Computed values

Compound, Space group, Functional, Result
Cs2HgH2Br6, C2/m, r2SCAN+rVV10, formation energy per atom -0.98 eV atom⁻¹
MnIn2O5, Pnma, r2SCAN+U shifted to the HSE06 gap, "real part of the refractive index for E ∥ a at 589 nm 2.38; n (E ∥ b, λ = 589 nm) 2.56; index of refraction along c at a wavelength of 589 nm 2.36"
Ca5In2, R-3m, r2SCAN meta-GGA, ε′(633 nm) -4.2; imaginary permittivity ε″ at 633 nm 15
La4IrAu2, C2/m, r2SCAN meta-GGA, second-order elastic constant C11 69.6 GPa; second-order elastic constant C12 43.2 GPa; second-order elastic constant C13 33.4 GPa; second-order elastic constant C22 67.2 GPa; second-order elastic constant C23 38.0 GPa; second-order elastic constant C33 62.5 GPa
LaSc4S6, Cmcm, r2SCAN meta-GGA, minimum Sc–S interatomic distance 2.58 Å; minimum La–S interatomic distance 2.85 Å
KNa2ThF8, I-4m2, r2SCAN meta-GGA, cell volume per atom 15.3 A^3/atom
RaSr2F6, I4/mmm, r2SCAN meta-GGA, electric field gradient Vzz at Ra -29.0 ×10²¹ V/m²; EFG asymmetry parameter η at the Ra site 0.00; electric field gradient Vzz at Sr 1.72 ×10²¹ V/m²; EFG asymmetry parameter η at the Sr site 0.00; magnitude of the Sr quadrupole coupling constant 12.7 MHz; highest nuclear quadrupole resonance frequency of strontium 2.11 MHz
ordered Rb0.5Na1.5Ga2Se3, C2/m, r2SCAN+rVV10, average QTAIM charge of Rb 0.76 e; average QTAIM charge of Na 0.86 e; average QTAIM charge of Ga 0.75 e; average QTAIM charge of Se -1.06 e
PuHI2, R3m, r2SCAN+rVV10, cell volume per atom 27.8 A^3/atom
Na3CeF8, Pm-3m, r2SCAN meta-GGA, EFG asymmetry parameter η at the F site 0.00
Ba2ZnAl4Si3, P-4m2, r2SCAN meta-GGA, "Si 3p orbital occupancy per atom 3.2; silicon 3p band centre (filled states only, Fermi level at zero) -3.56 eV"
CuScSeS, C2/m, r2SCAN + SOC, ΔSO 0.13 eV; spin-splitting energy ΔE (VB) 0.00 meV; valence-band linear Rashba/Dresselhaus spin-splitting coefficient 0.00 eV Å; conduction-band spin splitting Δc 0.00 meV; spin-splitting coefficient α for conduction electrons 0.00 eV Å
Sr2CuO2(CO3), I4/m, r2SCAN meta-GGA, compression modulus 96 GPa
BiHfZrO6, Cmm2, r2SCAN meta-GGA, me* 1.10 m_e
CaRuCl6, C2/m, r2SCAN+rVV10, electron density-of-states effective mass 16 m_e; effective density of states at the conduction band edge at room temperature 1.6e+21 cm⁻³; energy of the next same-spin conduction band above the lowest conduction band 0.00 eV; effective hole mass 5.3 m_e; hole DOS mass mdh 7.5 m_e; 300 K effective density of valence-band states NV 5.2e+20 cm⁻³
Na2YbCdSb2, Pmc2_1, r2SCAN+rVV10, second-order elastic constant C11 71.8 GPa; second-order elastic constant C12 23.9 GPa; second-order elastic constant C13 20.7 GPa; second-order elastic constant C22 63.7 GPa; second-order elastic constant C23 19.0 GPa; second-order elastic constant C33 60.4 GPa